First-principles data

| Crystal | Space group | Case | Method | Result |
|---|---|---|---|---|
| tin disulfide | R-3m, #166 | - | r²SCAN+D3(BJ) | lowest optical phonon at the zone centre (negative if imaginary) 22.93 cm⁻¹ |
| MgYSn2 | P4/mmm | - | HSE06 | lowest optical phonon at the zone centre (negative if imaginary) 85.07 cm⁻¹ |
| Bi2S3 | R-3c | -0.8% uniaxial strain along [0001] | HSE06 | lowest optical phonon at the zone centre (negative if imaginary) 27.31 cm⁻¹ |
| Ti3InN | Pm-3m | +4.5% uniaxial strain along [001] | LDA | lowest optical phonon at the zone centre (negative if imaginary) 164.9 cm⁻¹ |
| Be<sub>3</sub>CdS<sub>3</sub>Se | Pmm2, #25 | +1.5% strain applied along the [100] axis | MACE-MPA-0 (machine-learned potential) | lowest optical phonon at the zone centre (negative if imaginary) 68.63 cm⁻¹ |
| ScNb2Mn3 | P4/mmm | - | HSE06 | lowest optical phonon at the zone centre (negative if imaginary) 84.66 cm⁻¹ |
| NbTaO<sub>2</sub>Br<sub>4</sub>I<sub>2</sub> | Cm, #8 | +1.6% [001] uniaxial strain, lateral dimensions fixed | rVV10 | lowest optical phonon at the zone centre (negative if imaginary) -89.72 cm⁻¹ |
| cesium hydrosulfide | P2<sub>1</sub>/m, #11 | (010) plane strained biaxially by +1%, remaining dimensions unchanged | PBEsol | lowest optical phonon at the zone centre (negative if imaginary) 17.42 cm⁻¹; mean electronic relative permittivity 2.946; long-wavelength refractive index (mean over directions) 1.716 |
| Mg<sub>2</sub>CaH<sub>6</sub> | P4/mmm, #123 | (110) plane strained biaxially by +2.4%, remaining dimensions unchanged | LDA | lowest optical phonon at the zone centre (negative if imaginary) 129.9 cm⁻¹; mean electronic relative permittivity 4.137; long-wavelength refractive index (mean over directions) 2.034 |
| orthorhombic tridymite (silica) | C222<sub>1</sub>, #20 | +1.6% strain applied along the [100] axis | PBEsol | lowest optical phonon at the zone centre (negative if imaginary) 34.10 cm⁻¹ |
| CrB-type yttrium monosilicide | - | - | PET-OMat-S (machine-learned potential) | lowest optical phonon at the zone centre (negative if imaginary) 141.7 cm⁻¹ |
| MgHg2Zn3S6 | P3m1 | at 1.5 GPa | r²SCAN | lowest optical phonon at the zone centre (negative if imaginary) 18.93 cm⁻¹ |
| MgCaSe<sub>2</sub> | P4/mmm, #123 | - | PBEsol | lowest optical phonon at the zone centre (negative if imaginary) 70.04 cm⁻¹; mean electronic relative permittivity 6.593; long-wavelength refractive index (mean over directions) 2.568 |
| Ag<sub>2</sub>SiSe<sub>3</sub> | P2<sub>1</sub>/c, #14 | - | PET-OMat-S (machine-learned potential) | lowest optical phonon at the zone centre (negative if imaginary) 20.84 cm⁻¹ |
| Al<sub>3</sub>AuP<sub>4</sub> | P3m1, #156 | - | r²SCAN | lowest optical phonon at the zone centre (negative if imaginary) 50.95 cm⁻¹ |
| Sn<sub>5</sub>MgTe<sub>6</sub> | C2/m, #12 | - | PET-OMat-S (machine-learned potential) | lowest optical phonon at the zone centre (negative if imaginary) 18.65 cm⁻¹ |
| dicobalt nitride | Pnnm, #58 | [001], [100] shear strain component = +3.6% | HSE06 | lowest optical phonon at the zone centre (negative if imaginary) 150.8 cm⁻¹ |
| Rh<sub>3</sub>MgB | Amm2, #38 | - | PBEsol | lowest optical phonon at the zone centre (negative if imaginary) 112.9 cm⁻¹; electron-phonon coupling constant λ 0.326; electrons' mean free path at 300 K 7.151 nm |
| Al<sub>3</sub>Ca | Fm-3m, #225 | - | LDA | lowest optical phonon at the zone centre (negative if imaginary) 185.8 cm⁻¹ |
| Zn<sub>5</sub>S<sub>3</sub>Te<sub>2</sub> | C2, #5 | +3% [010] uniaxial strain, lateral dimensions fixed | Stillinger-Weber (force field) | lowest optical phonon at the zone centre (negative if imaginary) 102.2 cm⁻¹ |
| Cd3Hg3Se2Te4 | Cm | - | Stillinger-Weber (force field) | lowest optical phonon at the zone centre (negative if imaginary) 40.52 cm⁻¹ |
| CuGeBiTe | R3m, #160 | - | HSE06 | lowest optical phonon at the zone centre (negative if imaginary) 35.91 cm⁻¹ |
| InCdRh<sub>2</sub> | P4/mmm, #123 | - | PET-OMat-S (machine-learned potential) | lowest optical phonon at the zone centre (negative if imaginary) 124.7 cm⁻¹ |
| PbHf<sub>2</sub>SiO<sub>8</sub> | Cmm2, #35 | - | MACE-MPA-0 (machine-learned potential) | lowest optical phonon at the zone centre (negative if imaginary) 69.03 cm⁻¹ |
| InZnSrSi<sub>2</sub> | Imm2, #44 | - | PET-OMAD-S (machine-learned potential) | lowest optical phonon at the zone centre (negative if imaginary) 66.02 cm⁻¹ |
| VPt3 | Pm-3m | +2% uniaxial strain along [111], other dimensions held | PBEsol | lowest optical phonon at the zone centre (negative if imaginary) 104.0 cm⁻¹ |
| PtRh<sub>4</sub> | I4/m, #87 | - | HSE06 | lowest optical phonon at the zone centre (negative if imaginary) 160.0 cm⁻¹ |
| Zn<sub>5</sub>CdO<sub>6</sub> | P3m1, #156 | - | r²SCAN | lowest optical phonon at the zone centre (negative if imaginary) 34.91 cm⁻¹; mean lattice thermal conductivity at 300 K 14.15 W/(m K); lattice thermal conductivity across the c axis at 300 K 17.72 W/(m K); mean lattice thermal conductivity at 300 K with a single isotope of each element 15.20 W/(m K) |
| Sb4O4TeS | Cmmm | - | HSE06 | lowest optical phonon at the zone centre (negative if imaginary) -135.7 cm⁻¹ |
| Cu<sub>2</sub>SiSe<sub>3</sub> | Imm2, #44 | at 1 GPa | PBEsol | lowest optical phonon at the zone centre (negative if imaginary) 49.98 cm⁻¹ |
| MnZr<sub>3</sub>O | Pm-3m, #221 | -1% strain applied along the [110] axis | CHGNet 0.3.0 (machine-learned potential) | lowest optical phonon at the zone centre (negative if imaginary) 27.16 cm⁻¹ |
| Pd<sub>2</sub>CuMg | P4/mmm, #123 | - | PBEsol | lowest optical phonon at the zone centre (negative if imaginary) 99.16 cm⁻¹ |